First-principles data

NbCoSi2 (space group P4/mmm)
functional: PBE
density of states within about 0.2 eV of the Fermi level: 0.695 states/eV per atom
mean Fermi velocity: 2.606 10⁵ m/s

tetragonal Zr2Nb2CN3 (space group I4/mmm), pressurized to 10 GPa
functional: PBEsol
density of states within about 0.2 eV of the Fermi level: 0.354 states/eV per atom

rhombohedral GeSi7 (space group R3), under biaxial strain of -4.5% in the (0001) plane, other dimensions fixed
functional: LDA
density of states within about 0.2 eV of the Fermi level: 0.168 states/eV per atom

orthorhombic Pt2AgZn (space group Pmmm), +1% (100) biaxial strain
functional: optB88-vdW
density of states within about 0.2 eV of the Fermi level: 0.351 states/eV per atom
mean Fermi velocity: 7.713 10⁵ m/s
energy relative to the unstrained cell: 2.082 meV/atom
mean in-plane stress, positive in tension: 1.913 GPa

zincblende tantalum monocarbide, pressurized to 3 GPa
functional: PBE
density of states within about 0.2 eV of the Fermi level: 0.349 states/eV per atom
mean Fermi velocity: 7.092 10⁵ m/s

cubic RbW2O6 (space group Fm-3m), +3% (001) biaxial strain
functional: vdW-DF-cx
density of states within about 0.2 eV of the Fermi level: 0.158 states/eV per atom
energy relative to the unstrained cell: 39.71 meV/atom
mean in-plane stress, positive in tension: 14.99 GPa

tetragonal HfTaNbSi3 (space group I4mm)
functional: rVV10
density of states within about 0.2 eV of the Fermi level: 0.599 states/eV per atom

TaWMo (space group Fmm2), -1.6% biaxial strain in the (001) plane
functional: LDA
density of states within about 0.2 eV of the Fermi level: 0.454 states/eV per atom
mean Fermi velocity: 8.469 10⁵ m/s
energy relative to the unstrained cell: 11.70 meV/atom
mean in-plane stress, positive in tension: -7.515 GPa